Calculated properties

Within DFT-PBEsol, Pd3Pt2AuIn6 (Immm) is found to have an average distance from Au to its 8 nearest neighbors of 2.884 Å.

Hf3AgAu2Zn6 (Immm) was studied in DFT-PBEsol, where its average distance from Au to its 8 nearest neighbors equals 2.732 Å.